rev-vdW-DF2 gives a bilayer of GaSe-type GaInSe2 (Se-In-Ga-Se from the bottom) on GaSe-type GaInSe2 (Se-Ga-In-Se from the bottom) in AbbA BccB stacking (sites lettered from the bottom, anions in capitals) (remark: not checked against measurements) a valence band maximum relative to the vacuum above of -5.684 eV and a conduction band minimum relative to the vacuum above of -4.727 eV.

optB86b-vdW gives a parallel bilayer of CdI2-type ZnI2 in AbC AbC stacking (sites lettered from the bottom, anions in capitals) (remark: not checked against measurements) a valence band maximum relative to the vacuum above of -6.128 eV and a conduction band minimum relative to the vacuum above of -4.278 eV.

optB86b-vdW predicts that a parallel bilayer of MgCl2 on SnS2 in AbC AbC stacking (sites lettered from the bottom, anions in capitals, strained to a common lattice) (remark: not checked against measurements) has a valence band maximum relative to the vacuum above of -6.755 eV and a conduction band minimum relative to the vacuum above of -5.245 eV.

rev-vdW-DF2 with spin-orbit coupling gives a Janus WSSe homobilayer with atomic sequence S-W-Se-Se-W-S and stacking sequence AbA BcB from bottom to top (at -2% biaxial strain, sites lettered from the bottom, anions in capitals) (remark: not checked against measurements) a valence band maximum relative to the vacuum above (at K) of -5.743 eV, a share of the valence band maximum on layer 1 from the bottom of 1 %, a share of the valence band maximum on layer 2 from the bottom of 99 %, a conduction band minimum relative to the vacuum above (at 0.56 of the way from Γ to K) of -4.601 eV, a share of the conduction band minimum on layer 1 from the bottom of 56 % and a share of the conduction band minimum on layer 2 from the bottom of 44 %.

rev-vdW-DF2 gives a 6L WSe₂ stack with AbA BcB AbA CaC BcB CaC stacking (sites lettered from the bottom, anions in capitals) (remark: not checked against measurements) a valence band maximum relative to the vacuum above of -5.022 eV and a conduction band minimum relative to the vacuum above of -4.029 eV.

HSE06 on r2SCAN+rVV10 geometries predicts that an SnS-type monolayer of PbSe (relaxed from a polar start) (remark: not checked against measurements; it has no polar well) has a valence band maximum relative to the vacuum above (at 0.83 of the way from Γ to X) of -4.735 eV and a conduction band minimum relative to the vacuum above (at 0.89 of the way from Γ to Y) of -2.876 eV.

DFT (LDA) predicts that a bilayer of SnSSe (S-Sn-Se from the bottom) on ZrS2 in AbC AcB stacking (sites lettered from the bottom, anions in capitals, strained to a common lattice) (remark: not checked against measurements) has a valence band maximum relative to the vacuum above of -5.985 eV and a conduction band minimum relative to the vacuum above of -5.244 eV.

DFT (LDA) gives bilayer In₂S₃ in the α-In₂Se₃ structure with oppositely polarized layers (tetrahedral sides inward, AcBbA BcCaB stacking) (under a vertical pressure of 8 GPa, sites lettered from the bottom, anions in capitals) (remark: not checked against measurements; a layer's own planes slip at some shifts, so it may keep its form only by symmetry) a valence band maximum relative to the vacuum above of -7.233 eV and a conduction band minimum relative to the vacuum above of -6.227 eV.

HSE06 on r2SCAN+rVV10 geometries gives polar monolayer CuGaP₂Se₆ carrying a H-MoTe₂ monolayer on top (√3×√3 on 1×1 cells, rotated by 30°, the polar layer strained to fit, the polar layer's dipole away from H-MoTe2, which lies on its side without the Cu) (remark: not checked against measurements; the polarity is only the starting one, as the polar layer doesn't keep both) a valence band maximum relative to the vacuum above (at Γ in the supercell's folded zone) of -5.227 eV, a share of the valence band maximum on layer 1 from the bottom of 0.00 %, a share of the valence band maximum on layer 2 from the bottom of 100 %, a conduction band minimum relative to the vacuum above (at K in the supercell's folded zone) of -3.945 eV, a share of the conduction band minimum on layer 1 from the bottom of 97 % and a share of the conduction band minimum on layer 2 from the bottom of 3 %.

r2SCAN+rVV10 predicts that monolayer boron phosphide on a polar monolayer of α-In2Se3-type Ga2Se3 (2×2 on √3×√3 cells, rotated by 30°, the polar layer strained to fit, the polar layer's dipole towards boron phosphide, which lies on its fourfold side) (remark: not checked against measurements) has a valence band maximum relative to the vacuum above (at 0.41 of the way from Γ to K in the supercell's folded zone) of -4.785 eV, a share of the valence band maximum on layer 1 from the bottom of 100 %, a share of the valence band maximum on layer 2 from the bottom of 0.00 %, a conduction band minimum relative to the vacuum above (at K in the supercell's folded zone) of -4.247 eV, a share of the conduction band minimum on layer 1 from the bottom of 3 % and a share of the conduction band minimum on layer 2 from the bottom of 97 %.

DFT (LDA) gives a bilayer of BiTeI (I-Bi-Te from the bottom) on BiTeI (Te-Bi-I from the bottom) in AbC AbC stacking (sites lettered from the bottom, anions in capitals) (remark: not checked against measurements) a valence band maximum relative to the vacuum above of -5.649 eV and a conduction band minimum relative to the vacuum above of -4.310 eV.

HSE06 on r2SCAN+rVV10 geometries gives MoS₂ (6 layers) in stacking configuration AbA→BcB→CaC→AbA→BcB→AbA (sites lettered from the bottom, anions in capitals) (remark: not checked against measurements) a valence band maximum relative to the vacuum above (at Γ) of -5.746 eV, a share of the valence band maximum on layer 1 from the bottom of 0.00 %, a share of the valence band maximum on layer 2 from the bottom of 3 %, a share of the valence band maximum on layer 3 from the bottom of 15 %, a share of the valence band maximum on layer 4 from the bottom of 36 % and a share of the valence band maximum on layer 5 from the bottom of 37 %.

HSE06 on r2SCAN+rVV10 geometries predicts that monolayer CuInP₂Se₆ in the CuInP₂S₆ structure (at -4% biaxial strain, relaxed from a polar start, dipole pointing down) (remark: not checked against measurements; it has no polar well) has a valence band maximum relative to the vacuum above (at K) of -5.525 eV and a conduction band minimum relative to the vacuum above (at Γ) of -3.672 eV.

DFT (LDA) predicts that an antiparallel bilayer of H-WTe2 in AbA BaB stacking (sites lettered from the bottom, anions in capitals) (remark: not checked against measurements) has a valence band maximum relative to the vacuum above of -4.906 eV and a conduction band minimum relative to the vacuum above of -3.902 eV.

DFT (LDA) gives a 180°-twisted CaI₂ bilayer with AbC AcB stacking (sites lettered from the bottom, anions in capitals) (remark: not checked against measurements) a valence band maximum relative to the vacuum above of -6.694 eV and a conduction band minimum relative to the vacuum above of -3.281 eV.

DFT (LDA) predicts that a 0°-aligned CdCl₂-on-SnSe₂ heterobilayer in the AbC AbC registry (sites lettered from the bottom, anions in capitals, strained to a common lattice) (remark: not checked against measurements) has a valence band maximum relative to the vacuum above of -5.991 eV and a conduction band minimum relative to the vacuum above of -5.288 eV.

rev-vdW-DF2 predicts that a heterobilayer with PtS₂ on top of polar CuGaP₂Se₆ (√3×√3 on 1×1 cells, rotated by 30°, the polar layer strained to fit, the polar layer's dipole away from PtS2, which lies on its side without the Cu) (remark: not checked against measurements; the polarity is only the starting one, as the polar layer doesn't keep both) has a valence band maximum relative to the vacuum above of -5.525 eV and a conduction band minimum relative to the vacuum above of -4.873 eV.

HSE06 on r2SCAN+rVV10 geometries gives a two-layer stack of CdI₂-type ZnBr₂ atop SnSe₂ in antiparallel AbC BaC order (sites lettered from the bottom, anions in capitals, strained to a common lattice) (remark: not checked against measurements) a valence band maximum relative to the vacuum above (at 0.24 of the way from Γ to M) of -6.370 eV, a share of the valence band maximum on layer 1 from the bottom of 100 %, a share of the valence band maximum on layer 2 from the bottom of 0.00 %, a conduction band minimum relative to the vacuum above (at M) of -4.953 eV, a share of the conduction band minimum on layer 1 from the bottom of 99 % and a share of the conduction band minimum on layer 2 from the bottom of 1 %.

HSE06 on r2SCAN+rVV10 geometries predicts that 5-layer MoSe₂ in the AbA CaC AbA BcB CaC stacking sequence (sites lettered from the bottom, anions in capitals) (remark: not checked against measurements) has a valence band maximum relative to the vacuum above (at Γ) of -5.499 eV, a share of the valence band maximum on layer 1 from the bottom of 1 %, a share of the valence band maximum on layer 2 from the bottom of 9 %, a share of the valence band maximum on layer 3 from the bottom of 30 %, a share of the valence band maximum on layer 4 from the bottom of 44 % and a share of the valence band maximum on layer 5 from the bottom of 16 %.

DFT (LDA) gives a bilayer of WSiGeN4 (N-Ge-N-W-N-Si-N from the bottom) on WSi2N4 in AbBcBbA BaAcAaB stacking (sites lettered from the bottom, anions in capitals, strained to a common lattice) (remark: not checked against measurements) a valence band maximum relative to the vacuum above of -4.623 eV and a conduction band minimum relative to the vacuum above of -3.409 eV.

HSE06 on r2SCAN+rVV10 geometries predicts that a 6-layer stack of BN in Ab Ca Ab Bc Ab Bc stacking (sites lettered from the bottom, anions in capitals) (remark: not checked against measurements) has a valence band maximum relative to the vacuum above (at 0.95 of the way from Γ to K) of -6.437 eV, a share of the valence band maximum on layer 1 from the bottom of 16 %, a share of the valence band maximum on layer 2 from the bottom of 76 %, a share of the valence band maximum on layer 3 from the bottom of 8 %, a share of the valence band maximum on layer 4 from the bottom of 0.00 % and a share of the valence band maximum on layer 5 from the bottom of 0.00 %.

optB86b-vdW predicts that 4-layer GaS with AbbA BccB CaaC BccB stacking (sites lettered from the bottom, anions in capitals) (remark: not checked against measurements) has a valence band maximum relative to the vacuum above of -5.883 eV and a conduction band minimum relative to the vacuum above of -4.091 eV.

rev-vdW-DF2 with spin-orbit coupling predicts that a two-layer stack of CdI₂-type ZnBr₂ atop ZrSe₂ in antiparallel AbC BaC order (sites lettered from the bottom, anions in capitals, strained to a common lattice) (remark: not checked against measurements) has a valence band maximum relative to the vacuum above (at Γ) of -5.498 eV, a share of the valence band maximum on layer 1 from the bottom of 100 %, a share of the valence band maximum on layer 2 from the bottom of 0.00 %, a conduction band minimum relative to the vacuum above (at M) of -5.287 eV, a share of the conduction band minimum on layer 1 from the bottom of 99 % and a share of the conduction band minimum on layer 2 from the bottom of 1 %.

rev-vdW-DF2 gives single-layer GaSe-structured InTe atop a polar single layer of α-In₂Se₃-structured Ga₂Se₃ (√3×√3 on 2×2 cells, rotated by 30°, the polar layer strained to fit, the polar layer's dipole towards GaSe-type InTe, which lies on its fourfold side) (remark: not checked against measurements) a valence band maximum relative to the vacuum above of -4.925 eV and a conduction band minimum relative to the vacuum above of -4.268 eV.

rev-vdW-DF2 predicts that a bilayer of GaSe-type In2SSe (S-In-In-Se from the bottom) in AbbA CaaC stacking (sites lettered from the bottom, anions in capitals) (remark: not checked against measurements) has a valence band maximum relative to the vacuum above of -5.868 eV and a conduction band minimum relative to the vacuum above of -4.795 eV.

HSE06 on r2SCAN+rVV10 geometries predicts that an AbC BcA-stacked parallel CdBr₂ bilayer (sites lettered from the bottom, anions in capitals) (remark: not checked against measurements) has a valence band maximum relative to the vacuum above (at Γ) of -7.988 eV, a share of the valence band maximum on layer 1 from the bottom of 50 %, a share of the valence band maximum on layer 2 from the bottom of 50 %, a conduction band minimum relative to the vacuum above (at Γ) of -3.682 eV, a share of the conduction band minimum on layer 1 from the bottom of 50 % and a share of the conduction band minimum on layer 2 from the bottom of 50 %.

r2SCAN+rVV10 gives a bilayer of GaSe-type GaInS2 (S-In-Ga-S from the bottom) on GaSe in AbbA BaaB stacking (sites lettered from the bottom, anions in capitals, strained to a common lattice) (remark: not checked against measurements) a valence band maximum relative to the vacuum above (at 0.17 of the way from Γ to K) of -5.641 eV, a share of the valence band maximum on layer 1 from the bottom of 84 %, a share of the valence band maximum on layer 2 from the bottom of 16 %, a conduction band minimum relative to the vacuum above (at Γ) of -4.076 eV, a share of the conduction band minimum on layer 1 from the bottom of 6 % and a share of the conduction band minimum on layer 2 from the bottom of 94 %.

r2SCAN+rVV10 predicts that SnSSe (Se/Sn/S, bottom to top) atop monolayer SnSe₂, AbC BaC stacking (sites lettered from the bottom, anions in capitals, strained to a common lattice) (remark: not checked against measurements) has a valence band maximum relative to the vacuum above (at 0.24 of the way from Γ to M) of -6.535 eV, a share of the valence band maximum on layer 1 from the bottom of 96 %, a share of the valence band maximum on layer 2 from the bottom of 4 %, a conduction band minimum relative to the vacuum above (at M) of -5.591 eV, a share of the conduction band minimum on layer 1 from the bottom of 66 % and a share of the conduction band minimum on layer 2 from the bottom of 34 %.

HSE06 on r2SCAN+rVV10 geometries gives an In₂SeTe bilayer of GaSe-type layers in AbbA BaaB stacking, the lower layer Se-In-In-Te and the upper Te-In-In-Se from the bottom (sites lettered from the bottom, anions in capitals) (remark: not checked against measurements) a valence band maximum relative to the vacuum above (at 0.19 of the way from Γ to K) of -5.948 eV, a share of the valence band maximum on layer 1 from the bottom of 50 %, a share of the valence band maximum on layer 2 from the bottom of 50 %, a conduction band minimum relative to the vacuum above (at Γ) of -4.363 eV, a share of the conduction band minimum on layer 1 from the bottom of 50 % and a share of the conduction band minimum on layer 2 from the bottom of 50 %.

r2SCAN+rVV10 predicts that a bilayer of HfSSe (Se-Hf-S from the bottom) on GaSe in AbbA CaB stacking (sites lettered from the bottom, anions in capitals, strained to a common lattice) (remark: not checked against measurements) has a valence band maximum relative to the vacuum above (at 0.17 of the way from Γ to K) of -5.892 eV, a share of the valence band maximum on layer 1 from the bottom of 87 %, a share of the valence band maximum on layer 2 from the bottom of 13 %, a conduction band minimum relative to the vacuum above (at M) of -4.930 eV, a share of the conduction band minimum on layer 1 from the bottom of 0.00 % and a share of the conduction band minimum on layer 2 from the bottom of 100 %.

r2SCAN+rVV10 gives a bilayer of MoSiGeN4 (N-Ge-N-Mo-N-Si-N from the bottom) on WSi2N4 in AbBcBbA CaAbAaC stacking (sites lettered from the bottom, anions in capitals, strained to a common lattice) (remark: not checked against measurements) a valence band maximum relative to the vacuum above (at Γ) of -4.650 eV, a share of the valence band maximum on layer 1 from the bottom of 99 %, a share of the valence band maximum on layer 2 from the bottom of 1 %, a conduction band minimum relative to the vacuum above (at K) of -3.688 eV, a share of the conduction band minimum on layer 1 from the bottom of 0.00 % and a share of the conduction band minimum on layer 2 from the bottom of 100 %.

DFT (LDA) gives a CdI₂-structured CaBr₂ homobilayer in antiparallel AbC AcB stacking (sites lettered from the bottom, anions in capitals) (remark: not checked against measurements) a valence band maximum relative to the vacuum above of -7.564 eV and a conduction band minimum relative to the vacuum above of -3.115 eV.